Calculated properties

According to PET-OMat-S (machine-learned potential), ordered Hg0.5Zn0.5S0.875Se0.125 [P3m1, No. 156] (uniaxial strain ε = -4.5% along [0001]) has an average volume per atom of 23.5 Å3/atom.
At the PBE level, PbHfO2S [Pmm2, No. 25] shows an average volume per atom of 17.6 Å3/atom.